DFT results

Y₇Au₂Te₂ in Imm2, #44 by r2SCAN+rVV10+SOC → average DOS within approximately ±0.4 eV of the Fermi level 0.834 states/eV per atom
Au₂AgInSb in P3m1, #156, (112̄0) facet, 4.3 Å thick layer by r2SCAN (remark: doubtful) → electron work function 4.43 eV
RuRhAl2 in Fm-3m, (110) surface, 6.3 Å film by r2SCAN → nearest-neighbor distance averaged over all atoms 2.551 Å, slab thickness between the outermost nuclei 4.184 Å, shortest interatomic distance d_min 2.536 Å
La₂SnO in P4/nmm, #129, (001) facet, 9.2 Å thick layer by r2SCAN+D3(BJ) → average DOS within approximately ±0.2 eV of the Fermi level 0.230 states/eV per atom
HfSn₃S₇Te in P3m1, #156, substitutional indium impurity at the hafnium site (InHf), sublattice concentration 1/4 by LDA → average DOS within approximately ±0.4 eV of the Fermi level 0.230 states/eV per atom
Pt₆AuSn in P4/mmm, #123, neutral vacant platinum site (VPt) (next to 2 Au, 8 Pt and 2 Sn), calculated in a cell of 32 atoms by PBEsol → average DOS within approximately ±0.4 eV of the Fermi level 0.868 states/eV per atom
Ba2PdO3 in Immm, (001) surface, 19.8 Å film by LDA → electron work function 2.60 eV
Fe3Pt2Ni2 in P-1 by HSE03 (remark: doubtful: the cells may be in different spin or electronic states, so their differences needn't come from the stated change) → average DOS within approximately ±0.4 eV of the Fermi level 0.416 states/eV per atom, spin polarisation of the electronic states near the Fermi level -47.95 %, largest single-site spin moment (m_max) 3.357 μ_B
Pt₄Ni₅, (100) slab, film thickness ~8 Å, {110}-oriented with respect to the parent cubic axes, Fe in place of the outermost Ni by HSEsol (remark: doubtful: the cells may be in different spin or electronic states, so their differences needn't come from the stated change) → electron work function 4.21 eV
Y₂PtSi₃ in Fmmm, #69, neutral vacant platinum site (VPt), calculated in a cell of 24 atoms by OFR2 → average DOS within approximately ±0.4 eV of the Fermi level 0.369 states/eV per atom
V₃WRu₂ in Cmmm, #65, (010) facet, 6.4 Å thick layer by r2SCAN → surface energy σ 3.21 J m⁻²
ZnVO3 in Cmcm, (010) surface, 20.3 Å film by PBEsol → largest single-site spin moment (m_max) 0.773 μ_B